Calculated properties

Within LDA, BiTlF6 (R-3) is found to have a computed smallest direct gap of 2.870 eV. TiSi3C4 (P3m1) (uniaxial [1-100] strain of +2.4%, laterally clamped) was studied in HSE06, where its computed band gap equals 1.7 eV. Within r²SCAN, calcite (calcium carbonate) (external pressure of 8 GPa) is found to have a computed smallest direct gap of 5.885 eV. Ba3Lu2O7 (I4/mmm) (+1% equibiaxial strain in (110)) was studied in r²SCAN, where its volume equals 17 Å³/atom. Within LDA, TaAu3Al2 (P4/mmm) is found to have a volume of 16 Å³/atom. ordered Al0.5Ga1.5NAs (P3m1) (external pressure of 4 GPa) was studied in PBEsol+D3, where its density of states within about 0.2 eV of the Fermi level equals 0.085 states/eV per atom. Within PET-OMAD-S+D3(BJ) (machine-learned potential), sulfur (S) (C2221) (-1.5% equibiaxial strain in (001)) is found to have an energy relative to the unstrained cell of 1.127 meV/atom and a mean in-plane stress, positive in tension of -0.596 GPa. Within PET-MAD-S 1.6+D3(BJ) (machine-learned potential), ZnSnCl6 (R-3) is found to have a shear modulus (Hill average) of 23.15 GPa, a Young's modulus (Hill average) of 58.06 GPa, an elastic constant C11 of 65.15 GPa, an elastic constant C12 of 19.45 GPa, an elastic constant C13 of 26.28 GPa and an elastic constant C33 of 83.61 GPa. CdGa4P4S (R3m) was studied in r²SCAN, where its energy of formation equals -0.6 eV/atom. TaSn3S4Se4 (P3m1) was studied in r²SCAN+D3(BJ), where its density equals 5.530 g/cm³, its mean distance to the nearest neighbour equals 2.548 Å, its lattice constant a equals 7.497 Å, its lattice constant c equals 6.054 Å and its mean distance from the Ta site to its 6 nearest neighbours equals 2.547 Å. Hf2S3 (R-3m) was studied in rev-vdW-DF2, where its lowest optical phonon at the zone centre (negative if imaginary) equals 73.88 cm⁻¹. CsBe4As3 (P4/mmm) was studied in evGW0@r²SCAN, where its computed smallest direct gap equals 1.497 eV.